First-principles data

[r²SCAN] vacancy-ordered double perovskite rubidium hafnium chloride, neutral Hf interstitial (Hf(i)), cell size N_atoms = 36 (remark: doubtful: the moment doesn't fit the electron count, so bands are partly filled on this k-mesh): total spin magnetic moment of the cell = 2.5 μB, maximum local spin moment = 1.031 μB
[LDA] triiron silicide (Fm-3m), Li at the Si position (LiSi), sublattice concentration 1/8 (remark: doubtful): total spin magnetic moment of the cell = 30.79 μB
[r2SCAN+rVV10] FeCo4Ga3 (P4/mmm), Os substituting for Fe, 1 in 4 (remark: doubtful): total spin magnetic moment of the cell = 24.64 μB
[r²SCAN] orthorhombic AgCNS (Pnnm), Se substituting for Ag, 1 in 8: total spin magnetic moment of the cell = 1 μB